Formula; Symmetry; Case; Functional; Remark; Result
CdZrZn2; P4/mmm; -; r²SCAN; -; calculated bandgap 0.00 eV
Cu3 S3 Se1 V1; R3m, rhombohedral; -; PBEsol; -; "lowest optical phonon frequency at Γ (imaginary shown as negative) 88.20 cm-1; average high-frequency dielectric constant 7.915; Tr(κL)/3 at 300 K 10.71 W/m-K; κ_lat ⊥ c at 300 K 10.20 W/m-K; κL along the c axis at 300 K 11.73 W/m-K; isotopically pure lattice thermal conductivity κ_pure at 300 K, averaged over x, y and z 11.00 W/m-K"
TiSi2-type TiGe2; -; -; HSE06; -; lowest optical phonon frequency at Γ (imaginary shown as negative) 100.3 cm-1
Cu2 Ga3 Ni1 Zr3; P-62m, hexagonal; -; PBEsol; -; "mean density of states in a window of roughly ±0.2 eV centred on EF 0.491 states/eV per atom; Voigt–Reuss–Hill shear modulus 77.84 GPa; E_Hill 197.9 GPa; stiffness matrix element C11 234.1 GPa; stiffness matrix element C12 84.33 GPa; stiffness matrix element C13 114.1 GPa"
Be1 Hg3 S4; I-42m, tetragonal; (001) biaxial strain, ε = -0.5%; r2SCAN+D3(BJ)-ATM; -; calculated Eg (direct) 0.819 eV
NiCuAl; Imma; on the lattice of TiCuAl; MACE-MPA-0 (machine-learned potential); without LO-TO splitting; highest-frequency Γ mode without LO–TO splitting 425 cm-1
As1 Br6 K2 Tl1; R3, rhombohedral; -; PBEsol; -; "lowest optical phonon frequency at Γ (imaginary shown as negative) 34.28 cm-1; average high-frequency dielectric constant 4.957; mean long-wavelength refractive index 2.227"
Fe2 Hf3 Ni1; P4/mmm, tetragonal; -; OFR2; -; mean density of states in a window of roughly ±0.2 eV centred on EF 0.756 states/eV per atom
Ag2 Pd5 Pt1; P2/m, monoclinic; -; HISS; -; calculated bandgap 0.00 eV
Al3 Co1 Ni1 Ti1; I4/mmm, tetragonal; -; MACE-MPA-0 (machine-learned potential); -; formation energy from the elements -0.55 eV per atom
ReMoS3Te; P3m1; -; HSE06+D3(BJ); without LO-TO splitting; highest-frequency Γ mode without LO–TO splitting 491 cm-1
C2 Ti3; R-3c, rhombohedral; lattice fixed to that of Mo3C2; r²SCAN; -; bulk resistivity at room temperature 53.7 μΩ-cm
LaIrPt; Imma; -; r²SCAN; -; atomic volume 19.4 Å³/atom
Sc2RuMg; P4/mmm; at 1.5 GPa; AM05; without LO-TO splitting; highest-frequency Γ mode without LO–TO splitting 289 cm-1
Al3 As2 P1; I-4m2, tetragonal; (001) biaxial strain, ε = -2%; GFN1-xTB (tight binding); -; atomic volume 21.1 Å³/atom
ordered Sn0.5Ge1.5C; P3m1, trigonal; (0001) biaxial strain, ε = -1.6%; r²SCAN; -; εzz (z normal to the (0001) plane) 0.627 %
S1 Se2 Sn5 Te2; R3m, rhombohedral; lattice fixed to that of Pb5SSe2Te2; HSE06; -; calculated bandgap 0.55 eV
WVO4; Imm2; -; PBEsol; -; atomic volume 17.2 Å³/atom
F1 N1 Sr2; Fd-3m, cubic; -; HSE06; -; average electron effective mass 0.37 m₀
SiGeN2O; P1; +1.5% biaxial strain in the (001) plane, other dimensions held; HSE06+BSE; -; n at 589 nm including e–h interaction 2.011
C4 Hf2 Nb1 Ta1; Pmm2, orthorhombic; -; HSE06; -; calculated bandgap 0.00 eV
RbAgH3; I4/mmm; -; PBEsol; -; "mass density 4.473 g/cm3; ⟨dNN⟩ 1.944 angstrom; lattice parameter along the a axis 5.713 angstrom; lattice constant c 8.933 angstrom; average distance from the Rb site to its 12 nearest neighbors 2.987 angstrom"
Zr2TiSnS6Se2; Cm; -; BEEF-vdW; doubtful: the cell and its end members may not have kept one structure; ΔE_mix vs. P3m1 ZrTiS3Se and P3m1 ZrSnS3Se 19.61 meV per atom
C2 Cs1 Pt1 Rb1; P3m1, trigonal; -; r²SCAN; -; calculated Eg (direct) 1.314 eV
Au1 Cu2 Pd6 Zn3; Cmmm, orthorhombic; -; MACE-MPA-0 (machine-learned potential); -; bulk elastic modulus 140 GPa
As4 Hf3 Sc1 Ti4; I4mm, tetragonal; lattice fixed to that of Hf3ScTi4P4; r²SCAN; -; lowest optical phonon frequency at Γ (imaginary shown as negative) 109.3 cm-1
Ag1 Rb1 S4 Sc2; P-6m2, hexagonal; -; r²SCAN; -; "mass density 3.904 g/cm3; ⟨dNN⟩ 2.714 angstrom; lattice parameter along the a axis 3.793 angstrom; lattice constant c 14.05 angstrom; average distance from the Ag site to its 6 nearest neighbors 2.831 angstrom"
Pb3MgSe4; P4/mmm; -; HSE06; -; "calculated Eg (direct) 0.700 eV; reciprocal of the direction-averaged inverse hole effective mass 0.121 m₀"
C2 I1 N1 O1; P-1, triclinic; -; rVV10; doubtful; reciprocal of the direction-averaged inverse hole effective mass 2.044 m₀
Ba2 O6 Sc1 Zr1; Fm-3m, cubic; -; PBEsol+SOC; -; calculated bandgap 0.00 eV
Hg1 Pb2 S5 Sn2; Cm, monoclinic; (010) biaxial strain, ε = +1.5%; HSE06; -; "largest S–ligand distance in the first coordination shell 3.266 angstrom; εzz (z normal to the (010) plane) -0.865 %"
C1 Cu1 N1 O1; P63mc, hexagonal; -; r2SCAN+D3(BJ); -; calculated Eg (direct) 1.815 eV